Calculated properties

NiAl [P3̄m1], In-on-Al substitution (InAl) (next to 9 Al and 3 Ni), 1 in 27 / TM (remark: doubtful) / electron spin polarization in an energy window around E_F: -33.47 % / largest local spin magnetic moment μ_spin: 0.620 μB
WCrO₄ (010) surface [Cmmm], 13.4 Å film / PBEsol (remark: not the ground state; doubtful) / electron spin polarization in an energy window around E_F: 2.83 %
ScFe₂SnO₆ [R3], Sb-on-Sn substitution (SbSn), 1 in 4 / r2SCAN / electron spin polarization in an energy window around E_F: -7.32 % / largest local spin magnetic moment μ_spin: 3.890 μB
MnFeBr₄ [R3̄m], neutral H in an interstitial position (Hᵢ), 24-atom cell / r2SCAN+rVV10 / electron spin polarization in an energy window around E_F: -100 % / total spin moment m_s of the cell: 35 μB / largest local spin magnetic moment μ_spin: 4.593 μB